Computed values

| Formula | Space group | Theory | Result |
|---|---|---|---|
| Li$_5$Mg$_2$Ge | P4/mmm, no. 123 | HSE06 | mass density 1.85 g/cc |
| Mn$_2$Cu$_5$Zn | P4/mmm, no. 123 | r2SCAN | mass density 8.18 g/cc; cohesive energy (E$_{coh}$) 3.46 eV per atom; N(E$_F$) 0.38 per eV per atom |
| Li$_2$C$_2$O$_4$ | P2$_1$/c, no. 14 | HSE06 | calculated band gap 5.3 eV |
| Ni2Pt2Cd | I4/mmm | r2SCAN | calculated band gap 0.0 eV |